First-principles data

Cs2NaAlBr3F3 (space group Fmm2) was studied in MS0 (remark: doubtful: the cell and its end members may not have kept one structure), where its energy of mixing ΔE_mix (reference states: Cs2NaAlF6 and Cs2NaAlBr6, both in space group Fm-3m) equals 33.46 meV atom⁻¹. Cs2NaAlBrF5 (space group I4mm) was studied in r2SCAN+D3(BJ) (remark: doubtful: the cell and its end members may not have kept one structure), where its energy of mixing ΔE_mix (reference states: Cs2NaAlF6 and Cs2NaAlBr6, both in space group Fm-3m) equals 88.03 meV atom⁻¹.